Q: What does r²SCAN give for N on Si's site near the interface of pseudomorphic Si0.75Ge0.25 on Si(001) (7.9 Å into the Si0.75Ge0.25 from interface 1, at a site bonded to 1 Ge + 3 Si) (remark: one site in one model; shallow levels aren't counted)?
A: The stable charge with the Fermi level at the VBM of Si0.75Ge0.25 is 0.00 e and the stable charge with the Fermi level at the CBM of Si0.75Ge0.25 is -1 e.